Calculated properties

compound  space group  theory  wavenumber of the lowest-lying optical phonon at the Brillouin zone centre (negative if imaginary) [cm-1]
In2Ga3P4Sb  R3m  PET-MAD-S 1.6 (machine-learned potential)  39.19